DFT results

We ran HSE06 on the $\mathrm{C_{Al}}$–$\mathrm{F_{O}}$ center in alpha-Al$_2$O$_3$ (charge state +1, total spin 1/2, approximate point group C1) and found that its sum of Al atomic spin populations is 0.05 electrons, its sum of C atomic spin populations is 0.68 electrons, its sum of F atomic spin populations is 0.00 electrons and its sum of O atomic spin populations is 0.27 electrons.